r²SCAN gives an O atom (bonded to 1 In, 1 Ga and 1 Zn; 3.88 Å from the defect) at an O vacancy (charge +2; the missing O was bonded to 1 In and 2 Ga; nearest metals Ga at 1.9 Å, Ga at 2.2 Å, In at 2.7 Å, Ga at 3.2 Å and Zn at 3.5 Å) in low-density amorphous InGaZnO4 (5.24 g/cm³) (remark: not checked against measurements; a learned potential made the glass; without the cell's charged background, about 0.2 eV higher per unit of positive charge; with the core hole its sign may differ) an initial-state O 1s binding-energy shift (relative to its element's mean in the defect-free film) of 0.21 eV and an initial-state O 1s binding-energy shift (relative to the same atom without the defect) of 0.19 eV.